- Na2LaBiSeS3 (Pm): LDA (remark: doubtful: it includes the strain energy of another functional's geometry) ΔH_f -1.33 eV per atom